First-principles data

## bare hexagonal La2O3(0001), reaction LaCl3(PMe3)2* + 3 H* (on O) → La vacancy holding 3 H + LaCl3(PMe3)2(g) at a top La atom (originally bonded to 6 O), 1.20 nm² cell
r2SCAN+rVV10 results
remark: not checked against measurements; a state may be metastable; the last uptake includes an O atom's return to its site
desorption energy (E_des) of the etch product: 4.22 eV

## 5-fold site of α-AlF₃(011̄2), reaction Al(C2H5)2* + F* → Al vacancy + AlF(C2H5)2(g) at a top Al atom (originally bonded to 5 F), surface unit cell of 1.92 nm²
HSE06-D3(BJ)//r2SCAN+rVV10 results
remark: not checked against measurements
desorption energy (E_des) of the etch product: 2.63 eV

## clean m-HfO₂(1̄11), reaction Hf(tfac)4* + 4 H* (on O) → Hf vacancy holding 4 H + Hf(tfac)4(g) (tfac = trifluoroacetylacetonate) at a top Hf atom (originally bonded to 6 O), surface unit cell of 1.31 nm²
rev-vdW-DF2//r2SCAN+rVV10 results
remark: not checked against measurements; a state may be metastable; crowded by its periodic images
desorption energy (E_des) of the etch product: 3.65 eV

## chlorinated (1̄11) facet of m-HfO₂ carrying 9.2 Cl per square nanometre, reaction Hf(py)2* + 4 Cl* → Hf vacancy + HfCl4(py)2(g) (py = pyridine) at a top Hf atom (originally bonded to 4 O and 3 Cl), surface unit cell of 1.31 nm²
ωB97M-V//r2SCAN+rVV10 results
remark: not checked against measurements; a state may be metastable; crowded by its periodic images; includes the strain of a crowded layer; may include a rearrangement of the surface
desorption energy (E_des) of the etch product: 2.16 eV

## ZnF₂(110) plus one ZnF₂ unit, reaction Zn* + 2 F* → ZnF2(g) at the added Zn atom (originally bonded to 5 F), surface unit cell of 1.65 nm²
rev-vdW-DF2//r2SCAN+rVV10 results
remark: not checked against measurements
desorption energy (E_des) of the etch product: 1.79 eV

## clean α-Al₂O₃(0001), reaction AlCl3(CO)* + 3 H* (on O) → Al vacancy holding 3 H + AlCl3(CO)(g) at a top Al atom (originally bonded to 3 O), surface unit cell of 1.37 nm²
ωB97M-V//r2SCAN+rVV10 results
remark: not checked against measurements; a state may be metastable
desorption energy (E_des) of the etch product: 2.78 eV

## ZnO(101̄0) (wurtzite, P6_3mc, bare surface), reaction ZnCl2(en)* + 2 H* (on O) → Zn vacancy holding 2 H + ZnCl2(en)(g) (en = ethylenediamine) at a top Zn atom (originally bonded to 3 O), surface unit cell of 1.34 nm²
HSE06-D3(BJ)//r2SCAN+rVV10 results
remark: not checked against measurements; a state may be metastable
desorption energy (E_des) of the etch product: 3.49 eV

## SnF₄ (001), reaction SnCl* + 3 F* → Sn vacancy + SnF3Cl(g) at a top Sn atom (originally bonded to 6 F), surface unit cell of 1.65 nm²
r2SCAN+rVV10 results
remark: not checked against measurements
desorption energy (E_des) of the etch product: 4.44 eV